Calculations on an O atom (bonded to 3 Ga; 3.78 Å from the defect) at interstitial H (charge +1; as a hydroxyl; nearest metals Ga at 2.4 Å, In at 2.7 Å, Ga at 2.8 Å, Zn at 2.9 Å and In at 3.5 Å) in low-density non-crystalline InGaZnO<sub>4</sub> (mass density 5.53 g/cm³) with r²SCAN (remark: such values missed their lab check; a learned potential made the glass) yield a C_Q (e²qQ/h) of ¹⁷O of 4.58 MHz and an asymmetry parameter of the nuclear quadrupole interaction of 0.37.